Calculated properties

Calculations on an O atom (neighbours Zn at 1.92 Å (which has 4 O), In at 2.00 Å (4 O), In at 2.08 Å (5 O); 2.39 Å from the defect) at an O vacancy (charge +2; the missing O was bonded to 3 In; nearest metals In at 2.4 Å, In at 2.6 Å, In at 2.9 Å, Zn at 3.1 Å and In at 4.0 Å) in amorphous InGaZnO4 of low density (4.75 g/cm³) with HSE06 ΔSCF on r²SCAN geometries (remark: not checked against measurements; a learned potential made the glass; without the cell's charged background, about 0.2 eV higher per unit of positive charge) yield a core-level O 1s binding-energy shift (relative to its element's mean in the defect-free film) of 0.48 eV.